crystal	symmetry	system	functional	remark	quadrupole coupling eQVzz/h of ¹⁷O [MHz]	net spin on the atom (in its Voronoi cell) [electrons]
wurtzite zinc oxide	-	(Cu_{Zn} + V_{Zn}) complex, charge +1, spin 2, about C1 symmetry, nucleus: O with 3 Zn at 2.00 to 2.02 Å, 3.87 Å from the atom with the most spin	r2SCAN on HSE06 geometries	the ground state is unsure; sensitive to the k-mesh	-7.44	0.595
HfSiO4	I41/amd	P on Si's site, charge 0, spin 1/2, about C2 symmetry, nucleus: O with 1 P at 1.60 Å and 2 Hf at 2.22 to 2.30 Å, 1.6 Å from the atom with the most spin, mean of 2 alike	r2SCAN on HSE06 geometries	this charge is never the stable one	-5.79	0.023